one Li atom on free-standing pristine monolayer h-BN, at 4% biaxial tension, at the transition state for passing through by r2SCAN+rVV10 → energy cost of deforming the sheet 4.04 eV
a-Ga₂O₃, O atom (neighbours Ga at 1.83 Å (which has 4 O), Ga at 1.86 Å (4 O), Ga at 1.96 Å (6 O); 3.93 Å from the defect) at an O vacancy holding one H (charge -1; as H on metal; the missing O was bonded to 4 Ga; nearest metals Ga at 1.2 Å, Ga at 1.5 Å, Ga at 3.2 Å, Ga at 3.4 Å and Ga at 3.4 Å) by HSE06 on r2SCAN geometries (remark: such values missed their lab check; a learned potential made the glass; metals trap two of the electrons, and in HSE06 such forms are almost never as stable as charge +1) → ¹⁷O quadrupole coupling constant (C_Q) 3.94 MHz, EFG asymmetry parameter η 0.59
polar orthorhombic Hf₀.₅Zr₀.₅O₂ (space group 29) with cation-site Zn at 3.12% and compensating O vacancies on 1.56% of the O sublattice, fully relaxed, one Zr₁₆Hf₁₅ZnO₆₃ special quasirandom structure (SQS), single-domain, x_1 along the long axis and x_3 along P, with P referenced to fluorite by HSE (remark: not checked against measurements) → elastic stiffness C44 86 GPa, elastic stiffness C55 78 GPa, elastic stiffness C66 117 GPa
HfCl₄(ads) on clean Ti(0001), adsorbed without dissociation, 0.84/nm² by r2SCAN+rVV10 (remark: may include a change of the slab's magnetic state; the slab's magnetism is unchecked; the slab's magnetism is probably much exaggerated; at best metastable, as a reacted form is lower in r2SCAN+rVV10) → surface deformation energy 1.28 eV, E_def(adsorbate) 4.32 eV, interaction energy of the deformed adsorbate and surface -9.87 eV, nonlocal correlation contribution to the adsorption energy (dispersion) -0.68 eV, ΔZPE of adsorption 0.02 eV, highest-frequency harmonic mode of the adsorbate 277 cm^-1
a shorted capacitor of wurtzite Al0.67Sc0.33N (0001) between Al(111) electrodes, 8 cation planes thick, ordered alloy with zigzag chains of the rarer cation, fcc Al strained to fit the film, abrupt single-domain model, with 1/3 F added for each outermost cation at its top interface, at the bottom electrode by LDA on r2SCAN+rVV10 geometries (remark: the same calculation in r2SCAN+rVV10 missed its lab check; an electrode reconstructed; includes any change in the interface's bonding) → Φ_n(P away from electrode) − Φ_n(P toward electrode) -0.17 eV
zinc-blende Si₀.₅Ge₀.₅, complex of substitutional Sn on the Ge site and a Si monovacancy, atomically ordered alloy, defect with charge q = -2 by r²SCAN (remark: leaves out electrons in basins with no nucleus) → Bader charge of one Si atom 4.9 Å from the defect center 0.33 e
an extra Rh atom in amorphous Ni50Zr50, relaxed from the largest voids, mean over sites by r²SCAN (remark: not checked against measurements; a learned potential made the glass) → dissolution energy relative to bulk Rh -1.12 eV, E_sol(TS) of the lowest-barrier hop, ref. bulk Rh -0.27 eV
Mo(110) surface with a 1/2 ML (2×1) oxygen overlayer in threefold sites, C atom (bonded to 3 H and C) of intact adsorbed acetic acid, θ = 0.89 nm⁻² by r2SCAN+rVV10 → smallest bond length d(C–H) 1.09 angstrom, longest C–H bond length 1.10 angstrom, C-C bond distance 1.48 angstrom, vertical distance above the highest heavy atom of the adsorbate-free surface 2.8 angstrom
polar orthorhombic ZrO₂ (space group 29) with cation-site Ca at 3.12% and compensating O vacancies on 1.56% of the O sublattice, ε = -1% (biaxial), (001) film, Zr₃₁CaO₆₃ SQS supercell, uniform P reversal, spacer and polar layers trading places by r²SCAN (remark: the same calculation in r2SCAN+rVV10 missed its lab check; real films switch at far lower fields) → intrinsic E_c from the steepest slope of the path (forward) 8.0 MV/cm, intrinsic coercive field from the maximum slope of the switching path, backward 6.9 MV/cm
gaseous RhH(CO)4, name: tetracarbonylhydridorhodium by ωB97M-V//ωB97X-D3(BJ) → C 2p character of the added electron's orbital after structural rearrangement of the anion 51 %, O 2p character of the added electron's orbital after structural rearrangement of the anion 23 %, Rh 4d character of the added electron's orbital after structural rearrangement of the anion 8 %, C 2s character of the added electron's orbital after structural rearrangement of the anion 6 %, contribution from outside the free atoms' occupied shells to the added electron's orbital in the rearranged anion 10 %, square root of the mean-square radius of the rearranged anion's excess-electron orbital 2.3 angstrom
the gas-phase dissociative ionization e⁻ + AlCl(SH) → AlCl⁺ + SH + 2 e⁻ by r2SCAN-D4//ωB97X-D3(BJ) (remark: not checked against measurements) → 0 K thermochemical threshold energy 11.27 eV
CTa [No. 225], [100] tensile deformation with full transverse and shear relaxation by RPBE (remark: not checked against measurements; in r2SCAN an instability sets in before the peak) → engineering strain corresponding to the ideal tensile strength 15 %
aqueous half-reaction [MoO2F2(OH)]⁻ + H2O + e⁻ ⇌ [MoOF2(OH)3]²⁻ by r2SCAN-D4/SMD//B3LYP-D4 with no outer waters and a literature proton hydration energy (remark: the same calculation in ωB97M-V/SMD missed its lab check; the method's mean absolute error on like measurements is 0.26 V) → standard electrode potential vs SHE -1.06 V
NiSi [No. 62], pair of Pt atoms, each substituting for Ni,, MnP-type, supercell with 96 lattice sites, 3.88 Å apart after relaxation, sites 3.85 Å apart in the perfect lattice, 2 host neighbours in common by PBEsol on rescaled r2SCAN geometries (remark: not checked against measurements) → E_b (positive if bound) -0.018 eV
gaseous WO2I⁻, singlet, anion of: iododioxotungsten by B2GP-PLYP-D3(BJ)//ωB97X-D3(BJ) → electronic energy of the triplet state with respect to the singlet state 0.24 eV
diamond cubic Si [Fd-3m], Ga on Si's site next to Ga on Si's site, charge 0, atom: Si with 3 Si at 2.34 to 2.37 Å and 1 Ga at 2.36 Å, 2.4 Å from the defect by HSE06 ΔSCF on r2SCAN geometries (remark: such values missed their lab check; one k-point can split like atoms by about 0.3 eV; the frozen core may make Si's shifts 10 to 20% too large) → Si 2p XPS chemical shift relative to the defect-free host -0.28 eV
gaseous InMe(NiPr2), name: (diisopropylamido)(methyl)indium by ωB97M-V//ωB97X-D3(BJ) → proportion of In 5s character in the extra electron's orbital in the optimised anion structure 34 %, proportion of In 5p character in the extra electron's orbital in the optimised anion structure 32 %, proportion of C 2p character in the extra electron's orbital in the optimised anion structure 18 %, proportion of the additional electron's orbital in the relaxed negative ion not described by the free atoms' occupied shells 4 %, RMS radius of the excess-electron orbital in the relaxed anion 2.2 angstrom
4.5×10²⁰ cm⁻³ B-doped SiC (polytype 3C, F-43m, Si-site dopant fraction 0.926%), neutral dopants in a periodic supercell, undoped r2SCAN lattice parameters, without SOC by LAK on r2SCAN geometries (remark: not checked against measurements) → E_VBM − E_F (pristine host, rigid bands, equal hole concentration) 0.068 eV, D(E_F) for rigid bands of the pure host at matched hole density 9.3e+21 per eV per cm³
In-Ga-Zn oxide (amorphous, 4:2:3 metal atomic ratio), O atom (bonded to 2 In and 1 Ga; 2.83 Å from the defect) at interstitial H (charge -1; as H on metal; nearest metals In at 1.8 Å, In at 2.0 Å, Ga at 2.1 Å, In at 2.6 Å and In at 3.5 Å) by r²SCAN (remark: not checked against measurements; a learned potential made the glass; usually not the lowest form at this charge; without the cell's charged background, about 0.2 eV higher per unit of positive charge; with the core hole its sign may differ) → initial-state contribution to the O 1s binding energy shift from the average over O atoms in the defect-free film -0.62 eV, defect-induced initial-state shift in the O 1s binding energy of the same atom -0.12 eV
the aqueous cleavage of the Ge-O bond of GeH2(SiH3)-OH (a cluster model of SiGe) by H3PO4, 3 further explicit waters, etchant at 1 mol/L, associative path by B3LYP-D4/C-PCM (remark: this method missed its lab check) → rise in G at 25 °C evaluated between the same two points as the ωB97M-V barrier 46.2 kJ/mol
methylated amorphous SiO2 (a model of SiOCH), with 2.8 Si-CH3 and 1.4 OH per nm², reaction CoCp(CO)2 → Co(C5H5)(CO)* + CO (CoCp(CO)2 = dicarbonyl(cyclopentadienyl)cobalt), 1.45 nm² cell by optB88-vdW//r2SCAN+rVV10 (remark: r2SCAN+rVV10 missed its lab check on barriers; one patch of a glass that a learned potential made; the slab may have a lower form) → activation barrier relative to the adsorbed state 1.96 eV, transition-state energy relative to the separated reactants 1.02 eV
the aqueous cleavage of the Ge-Ge bond of GeH2(GeH3)-GeH3 (a cluster model of germanium) by HCl, 3 further explicit waters, etchant at 1 mol/L, its parts already together, direct path with no adduct by ωB97M-V/C-PCM//B3LYP-D4 (remark: this method missed its lab check; the change with temperature is unreliable; ωB97M-V's barriers for Ge and SiGe are far above those from measured etch rates) → log10 of the pseudo-first-order Eyring rate constant per bond in s⁻¹ at 80 °C and 1 mol/L preassociated etchant -10.9
gas-phase dissociative ionization e⁻ + TaCl3(OtBu) → TaCl3⁺ + OtBu + 2 e⁻ by r2SCAN-D4//ωB97X-D3(BJ) (remark: not checked against measurements) → 0 K thermochemical threshold energy 12.12 eV
pristine m-ZrO₂(1̄11), ordered monolayer of the alcohol C12H26O (R-OH → RO* + H*, R = dodecyl, H* on a surface anion) by rev-vdW-DF2 (remark: this kind of calculation missed its lab check; at one density or more, protons moved, so the layer isn't quite the equation's product) → grafting density σ with the lower energy per molecule (tested at 2.25 and 4.51) 2.25 molecules/nm²
the aqueous cleavage of the Si-N bond of Si(OH)3-NH2 (a cluster model of silicon nitride) by water (helped by H2PO4⁻), 3 further explicit waters, etchant at 1 mol/L, an alternative to the lowest path found, associative path by LC-ωPBE-D3(BJ)/SMD//B3LYP-D4 (remark: this method missed its lab check; ωB97M-V's Si-N barriers are far below those from measured etch rates) → Gibbs energy of activation at 25 °C taken as the largest increase from the reactants or any preceding minimum 63.3 kJ/mol
solid In2(C7H10F6NO2)2(Me)4 (C7H10F6NO2 has SMILES COCCNCC([O-])(C(F)(F)F)C(F)(F)F), molecular solid, P21/c, 2 f.u. per primitive cell by rev-vdW-DF2 (remark: this method missed its lab check on differences between like compounds; melting and decomposition are ignored; this method overstates metal-organics' vapor pressures, on average over tenfold; this functional's sublimation energies depend on the pseudopotentials) → common logarithm of the equilibrium vapor pressure in Pa at 25 °C -4.5, common logarithm of the equilibrium vapor pressure in Pa at 100 °C 0.0, common logarithm of the equilibrium vapor pressure in Pa at 150 °C 2.1, common logarithm of the equilibrium vapor pressure in Pa at 200 °C 3.7, sublimation temperature at 1 Torr vapor pressure 425 K
clean (100)-oriented TiN surface, reaction MoCl5 → MoCl5* (between the inhibitors) at a full inhibitor layer of benzotriazole (bound by benzotriazole → C6H4N3* + ½ H2; 5.0 per nm²), less one molecule per cell,, 1.78 nm² surface unit cell, gas-phase pressure of 10 Pa by transition-state theory on optB88-vdW//r2SCAN+rVV10 (remark: not checked against measurements; from a constrained structure, not a true saddle; the top may be a constrained point on the way into the layer; with estimated vibrations) → log k_b (base 10, backward reaction, s⁻¹) at 400 °C 2.1
wurtzite AlN [No. 186], substitutional Ni on the Al site, total magnetic moment 2 μB for q = +1 and 3 μB for q = 0 by HSE (remark: such values missed their lab check) → relaxation energy in charge state +1, from the equilibrium geometry of charge state 0 0.47 eV, mean number of phonons emitted (Huang–Rhys factor) on relaxing in charge state +1 from the charge 0 geometry 6.7, effective phonon frequency ħΩ for charge state +1 in the +1/0 configuration coordinate diagram 54 meV, relaxation energy in charge state 0, from the equilibrium geometry of charge state +1 0.53 eV, mean number of phonons emitted (Huang–Rhys factor) on relaxing in charge state 0 from the charge +1 geometry 7.4, effective phonon frequency ħΩ for charge state 0 in the +1/0 configuration coordinate diagram 59 meV
one Zr atom on free-standing monolayer 1H-MoS2 with a 21.8° tilt boundary of pentagons and heptagons, with S-S bonds, where it lands, in a periodic sheet of 120 atoms by HSE06+rVV10 on r2SCAN+rVV10 geometries (remark: the cell has a second, opposite boundary) → ε_HOMO relative to E_vac on the atom's side -5.42 eV, lowest unoccupied level relative to vacuum on the atom side -4.81 eV
substrate-free Hf₀.₅Zr₀.₅O₂ film with a thickness of 5 cation layers, cut parallel to the (111) plane of the polar Pca21 crystal, spontaneous polarization along c, Hf and Zr on alternating atomic planes, 1 F⁻ per 45 Å² added at the positive surface with an equal number of O exchanged for F at the negative one by r2SCAN+rVV10 (remark: not checked against measurements) → average Bader charge on the cations of cation plane 1, counting from the surface with positive polarization charge 2.66 e, average Bader charge on the cations of cation plane 2, counting from the surface with positive polarization charge 2.67 e, average Bader charge on the cations of cation plane 3, counting from the surface with positive polarization charge 2.67 e, average Bader charge on the cations of cation plane 4, counting from the surface with positive polarization charge 2.68 e, average Bader charge on the cations of cation plane 5, counting from the surface with positive polarization charge 2.66 e
an O vacancy in amorphous In-Ga-Zn oxide (In:Ga:Zn = 2:1:1), mean over sites by DD-PBE0 (remark: a learned potential made the glass; not checked against measurements; in r2SCAN it would probably ionise first at most sites; a larger cell would probably lower r2SCAN's barrier at most sites) → smallest single-jump barrier for the vacancy to move, charge 0 2.04 eV
amorphous In-Zn oxide (In:Zn = 1:1), O atom (neighbours Zn at 1.94 Å (which has 4 O), In at 2.08 Å (6 O), In at 2.17 Å (6 O), In at 2.18 Å (5 O); 2.93 Å from the defect) at an O vacancy holding two H (charge 0; as two H on metals; the missing O was bonded to 4 In; nearest metals In at 2.1 Å, In at 2.1 Å, In at 2.3 Å, In at 2.5 Å and In at 3.5 Å) by r²SCAN (remark: such values missed their lab check; a learned potential made the glass; includes a lasting rearrangement of the glass; the sign means little, as η is near 1) → ¹⁷O quadrupole coupling constant (C_Q) 1.86 MHz, EFG asymmetry parameter η 0.94